First-principles data

Crystal; Space group; Case; Theory; Atomic volume [Å³ per atom]
Fe₁₄CoCd; Cmmm, No. 65; -; PET-OMat-S (machine-learned potential); 12.1
InGaAlSe₃; Cm, No. 8; -; r²SCAN+D3(BJ); 26.4
ordered In₀.₅Al₀.₅P; P4̄m2, No. 115; at 2 gigapascals; GFN1-xTB (tight binding); 23.1
Sn3Zn4SeTe6; C2/m; -; DFT (PBEsol); 25.5
Ni₇Cu₂; P6̄2m, No. 189; -; MACE-MPA-0 (machine-learned potential); 11.1
Ti₃VN₄; Cmmm, No. 65; ε_biax = -0.75% in the (001) plane; GFN1-xTB (tight binding); 8.5
TiAu₄; I4/m, No. 87; ε_biax = -2% in the (001) plane; PET-MAD-S 1.6 (machine-learned potential); 16.9
C₆H₁₀Se₆; C2, No. 5; at 6 gigapascals; r²SCAN+D3(BJ); 11.3
RbBe₄As₂P; C2/m, No. 12; -; hybrid DFT (HSE06); 17.2
Ta8Pt; I4/mmm; -; DFT (r2SCAN); 17.6
Pt₂Ag₃; I4/mmm, No. 139; -; AM05; 15.9
ordered Al₀.₅Ga₀.₅N; P3m1, No. 156; +1.2% [112̄0] uniaxial strain; DFT (r2SCAN); 11.0